Mg8Pd2Au (space group Immm); r2SCAN meta-GGA; Vzz at the Au nucleus: 12.0 ×10²¹ V/m²; Au quadrupolar asymmetry parameter ηQ: 0.80; absolute value of the nuclear quadrupole coupling constant of gold: 158 MHz; Au NQR frequency ν_NQR (highest line): 87.0 MHz
Mn4AuGaC2 (space group P-6m2); r2SCAN meta-GGA; Vzz at the Au nucleus: -17.3 ×10²¹ V/m²; Au quadrupolar asymmetry parameter ηQ: 0.00; absolute value of the nuclear quadrupole coupling constant of gold: 229 MHz; Au NQR frequency ν_NQR (highest line): 115 MHz
PbNa₂F₄ (space group Fd-3m, No. 227); r2SCAN meta-GGA; Vzz at the Pb nucleus: 0.00 ×10²¹ V/m²
Au₂NbTa₂ (space group I4/mmm, No. 139); r2SCAN meta-GGA; Vzz at the Au nucleus: -12.1 ×10²¹ V/m²; Au quadrupolar asymmetry parameter ηQ: 0.00; absolute value of the nuclear quadrupole coupling constant of gold: 160 MHz; Au NQR frequency ν_NQR (highest line): 80.0 MHz
AuPd₁₄Te (space group Amm2, No. 38); r2SCAN meta-GGA; Vzz at the Au nucleus: 16.3 ×10²¹ V/m²; Au quadrupolar asymmetry parameter ηQ: 0.29; absolute value of the nuclear quadrupole coupling constant of gold: 215 MHz; Au NQR frequency ν_NQR (highest line): 109 MHz
IrTiZrHf (space group Imm2, No. 44); r2SCAN meta-GGA; Vzz at the Hf nucleus: -9.57 ×10²¹ V/m²; Hf quadrupolar asymmetry parameter ηQ: 0.33; absolute value of the nuclear quadrupole coupling constant of hafnium: 780 MHz; Hf NQR frequency ν_NQR (highest line): 165 MHz
PaAuI₆ (space group P-1, No. 2); r2SCAN+rVV10; Vzz at the Au nucleus: -32.9 ×10²¹ V/m²; Au quadrupolar asymmetry parameter ηQ: 0.23; absolute value of the nuclear quadrupole coupling constant of gold: 435 MHz; Au NQR frequency ν_NQR (highest line): 219 MHz
Ir₂Ni₃Fe₃ (space group Immm, No. 71); r2SCAN meta-GGA; Vzz at the Ir nucleus: 8.33 ×10²¹ V/m²; Ir quadrupolar asymmetry parameter ηQ: 0.02; absolute value of the nuclear quadrupole coupling constant of iridium: 164 MHz; Ir NQR frequency ν_NQR (highest line): 82.1 MHz
AuNa₂P (space group Cmcm, No. 63); r2SCAN meta-GGA; Vzz at the Au nucleus: -53.6 ×10²¹ V/m²; Au quadrupolar asymmetry parameter ηQ: 0.38
HfCoRhPt (space group Pmmm); r2SCAN meta-GGA; Vzz at the Hf nucleus: -3.09 ×10²¹ V/m²; Hf quadrupolar asymmetry parameter ηQ: 0.91; absolute value of the nuclear quadrupole coupling constant of hafnium: 252 MHz; Hf NQR frequency ν_NQR (highest line): 49.2 MHz
Hg₂RbF₈ (space group P-1, No. 2); r2SCAN meta-GGA; Vzz at the Hg nucleus: 14.7 ×10²¹ V/m²; Hg quadrupolar asymmetry parameter ηQ: 0.17
OsAlBaO₆ (space group P312, No. 149); r2SCAN meta-GGA; Vzz at the Os nucleus: -42.8 ×10²¹ V/m²; Os quadrupolar asymmetry parameter ηQ: 0.04; absolute value of the nuclear quadrupole coupling constant of osmium: 890 MHz; Os NQR frequency ν_NQR (highest line): 445 MHz
Au₂Sr₆S (space group Pnnm, No. 58); r2SCAN meta-GGA; Vzz at the Au nucleus: 5.26 ×10²¹ V/m²; Au quadrupolar asymmetry parameter ηQ: 0.29; absolute value of the nuclear quadrupole coupling constant of gold: 69.5 MHz; Au NQR frequency ν_NQR (highest line): 35.2 MHz
Sn₃IrV₁₂ (space group Pmmm, No. 47); r2SCAN meta-GGA; Vzz at the Ir nucleus: -1.17 ×10²¹ V/m²; Ir quadrupolar asymmetry parameter ηQ: 0.54; absolute value of the nuclear quadrupole coupling constant of iridium: 23.0 MHz; Ir NQR frequency ν_NQR (highest line): 12.0 MHz
Pt₂MgSr₈ (space group C2/m, No. 12); r2SCAN meta-GGA; Vzz at the Pt nucleus: -5.29 ×10²¹ V/m²; Pt quadrupolar asymmetry parameter ηQ: 0.09
Al₃Au₂La (space group P6/mmm, No. 191); r2SCAN meta-GGA; Vzz at the Au nucleus: -17.7 ×10²¹ V/m²; Au quadrupolar asymmetry parameter ηQ: 0.00
Ga₃PtBa (space group Cmcm, No. 63); r2SCAN meta-GGA; Vzz at the Pt nucleus: 13.7 ×10²¹ V/m²; Pt quadrupolar asymmetry parameter ηQ: 0.02
In₃Ir₂Hf₃ (space group P-62m, No. 189); r2SCAN meta-GGA; Vzz at the Hf nucleus: 29.4 ×10²¹ V/m²; absolute value of the nuclear quadrupole coupling constant of hafnium: 2397 MHz; Hf NQR frequency ν_NQR (highest line): 509 MHz; Vzz at the Ir nucleus: 21.3 ×10²¹ V/m²; Ir quadrupolar asymmetry parameter ηQ: 0.00
Mg3PtZn (space group Pmmn); r2SCAN meta-GGA; Vzz at the Pt nucleus: 12.2 ×10²¹ V/m²; Pt quadrupolar asymmetry parameter ηQ: 0.82
Zn₂PtIr (space group P4/mmm, No. 123); r2SCAN meta-GGA; Vzz at the Ir nucleus: 4.74 ×10²¹ V/m²; Ir quadrupolar asymmetry parameter ηQ: 0.00; absolute value of the nuclear quadrupole coupling constant of iridium: 93.6 MHz; Ir NQR frequency ν_NQR (highest line): 46.8 MHz; Vzz at the Pt nucleus: -6.79 ×10²¹ V/m²; Pt quadrupolar asymmetry parameter ηQ: 0.00
Al₈AuRh₂ (space group C2/m, No. 12); r2SCAN meta-GGA; Vzz at the Au nucleus: 11.4 ×10²¹ V/m²; Au quadrupolar asymmetry parameter ηQ: 0.13; absolute value of the nuclear quadrupole coupling constant of gold: 151 MHz; Au NQR frequency ν_NQR (highest line): 75.8 MHz
Zn₃IrCa (space group Cmcm, No. 63); r2SCAN meta-GGA; Vzz at the Ir nucleus: -37.0 ×10²¹ V/m²; Ir quadrupolar asymmetry parameter ηQ: 0.43
V2AuN (space group R-3m); r2SCAN meta-GGA; Vzz at the Au nucleus: -18.1 ×10²¹ V/m²; Au quadrupolar asymmetry parameter ηQ: 0.00
OsRuSrP₂ (space group I-4m2, No. 119); r2SCAN meta-GGA; Vzz at the Os nucleus: 22.2 ×10²¹ V/m²; Os quadrupolar asymmetry parameter ηQ: 0.00; absolute value of the nuclear quadrupole coupling constant of osmium: 463 MHz; Os NQR frequency ν_NQR (highest line): 231 MHz